With r2SCAN+rVV10, we obtain for SF6 on hydroxylated monoclinic ZrO2(-111) with 4.5 bridging OH per nm² (molecularly adsorbed at 0.75 per nm²) an adsorbate net charge from Bader analysis of -0.03 e and a vacuum level shift upon adsorption of -0.15 eV.
Calculations on CpH adsorbed on bare Ru(0001) (coverage 0.99 per nm², intact) with r2SCAN+rVV10 yield an adsorbate net charge from Bader analysis of -0.36 e and a Δφ upon adsorption of -0.99 eV.
With r2SCAN+rVV10, we obtain for AlMe2Cl adsorbed on bare cubic TaN(100), distorted (coverage 0.65 per nm², intact) (remark: the thin slab distorts; the surface is metastable, as it has a lower form) an adsorbate net charge from Bader analysis of 0.09 e and a Δφ upon adsorption of 0.08 eV.
Calculations on clean β-Mo2N(001) with an adsorbed Cl atom (θ = 0.69 nm⁻²) with r2SCAN+rVV10 (remark: the surface is metastable, as it has a lower form; a bond of the surface opens) yield an adsorbate net charge from Bader analysis of -0.65 e, a Δφ upon adsorption of 0.15 eV and an adsorbate spin magnetic moment from Hirshfeld partitioning (absolute value) of 0.00 Bohr magnetons.
Calculations on CH3NCH2CHN(CH2)CH3 on the mixed cobalt/silicon-terminated CoSi (100) surface with rev-vdW-DF2 yield a q_ads (Bader) of -1.25 e, a work function shift on adsorption at 1 adsorbate per 1.17 nm² of -1.18 eV and a harmonic ν_max of the adsorbate of 3027 cm-1.
With r2SCAN+rVV10, we obtain for tBuCOOH adsorbed on amorphous SiO2 with 4.1 OH per nm² (coverage 0.69 per nm², intact) (remark: one small patch, and a learned potential made the glass; the surface is metastable, as it has a lower form) an adsorbate net charge from Bader analysis of 0.04 e and a vacuum level shift upon adsorption of 0.09 eV.
With r2SCAN+rVV10, we obtain for Zr(NEtMe)4 adsorbed on bare anatase TiO2(101) (molecularly adsorbed at 0.52 per nm²) (remark: partly dissociated, with a bond stretched by over 18%) an adsorbate net charge from Bader analysis of 0.48 e and a vacuum level shift upon adsorption of -1.01 eV.
Calculations on adsorbed GeH4 on a fluorinated wz-ZnO (10-10) surface carrying 11.9 F atoms per nm² (molecularly adsorbed at 0.75 per nm²) with r2SCAN+rVV10 (remark: the surface is metastable, as it has a lower form) yield an adsorbate net charge from Bader analysis of 0.09 e and a vacuum level shift upon adsorption of -0.35 eV.